DFT results

Crystal, Space group, Method, Remark, Result
Mg3Mn2N4, C2/c, r2SCAN, -, largest local moment 2.69 μ_B; magnetization 0.00 T; energy gain of the FM state over the most stable alternative spin configuration -333 meV per magnetic atom
GeNbO4, R-3m, r2SCAN, the magnetic order is undecided, largest local moment 0.36 μ_B; magnetization 0.00 T; Fermi-level spin polarization magnitude 0.00 %; energy gain of the FM state over the most stable alternative spin configuration -3 meV per magnetic atom
Lu3Fe6Ge2SiC3, Cmcm, r2SCAN, -, largest local moment 1.85 μ_B; magnetization 0.00 T; Fermi-level spin polarization magnitude 0.00 %; energy gain of the FM state over the most stable alternative spin configuration -143 meV per magnetic atom
strontium yttrium cobalt oxide Sr2YCoO5, Pbcm, r2SCAN+U, -, largest local moment 2.75 μ_B; magnetization 0.00 T; energy gain of the FM state over the most stable alternative spin configuration -11 meV per magnetic atom
ZrMn2Be3 intermetallic, P6/mmm, r2SCAN, -, largest local moment 3.06 μ_B; magnetization 0.00 T; Fermi-level spin polarization magnitude 0.00 %; energy gain of the FM state over the most stable alternative spin configuration -138 meV per magnetic atom
lithium manganese aluminum boride LiMn8Al3B8, P2/m, r2SCAN, -, largest local moment 2.60 μ_B; magnetization 0.00 T; Fermi-level spin polarization magnitude 0.00 %; energy gain of the FM state over the most stable alternative spin configuration -72.2 meV per magnetic atom
gadolinium indium oxide GdIn2O4, P6_3cm, r2SCAN, -, largest local moment 6.85 μ_B; magnetization 0.00 T; energy gain of the FM state over the most stable alternative spin configuration -2 meV per magnetic atom
lithium iron aluminum arsenide LiFeAl3As4, R3m, r2SCAN, -, largest local moment 3.16 μ_B; magnetization 0.00 T; energy gain of the FM state over the most stable alternative spin configuration -145 meV per magnetic atom
VB2O4, C2/c, r2SCAN+U, -, largest local moment 2.18 μ_B; magnetization 0.00 T; energy gain of the FM state over the most stable alternative spin configuration -231 meV per magnetic atom
iridium vanadium oxide IrV2O6, P321, r2SCAN, -, largest local moment 0.66 μ_B; magnetization 0.13 T; Fermi-level spin polarization magnitude 100 %; energy gain of the FM state over the most stable alternative spin configuration 20 meV per magnetic atom
TiMo4Co3 intermetallic, R-3m, r2SCAN, -, largest local moment 1.74 μ_B; magnetization 0.65 T; Fermi-level spin polarization magnitude 36 %; energy gain of the FM state over the most stable alternative spin configuration 56 meV per magnetic atom
strontium vanadium oxide Sr3VO5, I-42d, r2SCAN+U, the magnetic order is undecided, largest local moment 0.79 μ_B; magnetization 0.09 T; energy gain of the FM state over the most stable alternative spin configuration 0.0 meV per magnetic atom
magnesium manganese ruthenium nitride Mg2MnRuN4, Cm, r2SCAN, -, largest local moment 2.62 μ_B; magnetization 0.16 T; energy gain of the FM state over the most stable alternative spin configuration -22 meV per magnetic atom
Mg12Cd2Zn4Ni3O21, Cm, r2SCAN+U, the magnetic order is undecided, largest local moment 1.68 μ_B; magnetization 0.17 T; energy gain of the FM state over the most stable alternative spin configuration 0.0 meV per magnetic atom
FeCuAsI, P2_1/c, r2SCAN+rVV10, -, largest local moment 2.99 μ_B; magnetization 0.00 T; energy gain of the FM state over the most stable alternative spin configuration -121 meV per magnetic atom
uranium nitride U3N5, P2_1/c, r2SCAN, -, largest local moment 0.92 μ_B; magnetization 0.31 T; energy gain of the FM state over the most stable alternative spin configuration 4 meV per magnetic atom
TaCoSi2, Pnma, r2SCAN, the magnetic order is undecided, largest local moment 0.48 μ_B; magnetization 0.08 T; Fermi-level spin polarization magnitude 18 %; energy gain of the FM state over the most stable alternative spin configuration 1 meV per magnetic atom
gallium molybdenum oxide GaMo3O6, C2/m, r2SCAN, -, largest local moment 1.05 μ_B; magnetization 0.00 T; Fermi-level spin polarization magnitude 0.00 %; energy gain of the FM state over the most stable alternative spin configuration -13 meV per magnetic atom
SrSc2O2, I4/mmm, r2SCAN, the magnetic order is undecided, largest local moment 0.28 μ_B; magnetization 0.04 T; Fermi-level spin polarization magnitude 2 %
FeScGeSe5, P2_1/m, r2SCAN+rVV10, -, largest local moment 3.32 μ_B; magnetization 0.00 T; energy gain of the FM state over the most stable alternative spin configuration -401 meV per magnetic atom
Co2MnO3, Cmc21, r2SCAN+U, -, largest local moment 3.99 μ_B; magnetization 0.00 T; energy gain of the FM state over the most stable alternative spin configuration -93.5 meV per magnetic atom
Fe3Ge2Te6, P-31c, r2SCAN, -, largest local moment 3.38 μ_B; magnetization 0.16 T; Fermi-level spin polarization magnitude 7 %; energy gain of the FM state over the most stable alternative spin configuration -111.5 meV per magnetic atom
yttrium nitride Y3N, I4/mmm, r2SCAN, -, largest local moment 0.29 μ_B; magnetization 0.00 T; Fermi-level spin polarization magnitude 0.00 %
magnesium titanium telluride MgTiTe, P3m1, r2SCAN+rVV10, -, largest local moment 1.08 μ_B; magnetization 0.03 T; Fermi-level spin polarization magnitude 16 %
iron cobalt boride FeCoB, P4/mbm, r2SCAN, -, largest local moment 2.47 μ_B; magnetization 1.64 T; Fermi-level spin polarization magnitude 70 %; energy gain of the FM state over the most stable alternative spin configuration 117 meV per magnetic atom
copper manganese tungsten nitride CuMn2WN4, I-4, r2SCAN, -, largest local moment 3.62 μ_B; magnetization 0.09 T; Fermi-level spin polarization magnitude 4 %; energy gain of the FM state over the most stable alternative spin configuration -118 meV per magnetic atom
aluminum chromium telluride AlCr2Te4, P-3m1, r2SCAN, -, largest local moment 3.93 μ_B; magnetization 0.42 T; Fermi-level spin polarization magnitude 100 %; energy gain of the FM state over the most stable alternative spin configuration 55 meV per magnetic atom
sodium oxide NaO2, Pnnm, r2SCANh, -, largest local moment 0.31 μ_B; magnetization 0.00 T; energy gain of the FM state over the most stable alternative spin configuration -9 meV per magnetic atom
Sr2MgIn2N4, P4/mmm, r2SCAN, -, largest local moment 0.20 μ_B; magnetization 0.00 T; Fermi-level spin polarization magnitude 0.00 %; energy gain of the FM state over the most stable alternative spin configuration -27 meV per magnetic atom
Ru3Pd intermetallic, R-3m, r2SCAN, the magnetic order is undecided, largest local moment 0.43 μ_B; magnetization 0.06 T; Fermi-level spin polarization magnitude 15 %; energy gain of the FM state over the most stable alternative spin configuration 3 meV per magnetic atom
NbFeRh2 intermetallic, I4/mmm, r2SCAN, -, largest local moment 3.10 μ_B; magnetization 0.00 T; Fermi-level spin polarization magnitude 0.00 %; energy gain of the FM state over the most stable alternative spin configuration -28.1 meV per magnetic atom
zinc nickel zirconium oxide ZnNi2ZrO5, P3, r2SCAN+U, -, largest local moment 1.67 μ_B; magnetization 0.00 T; energy gain of the FM state over the most stable alternative spin configuration -52 meV per magnetic atom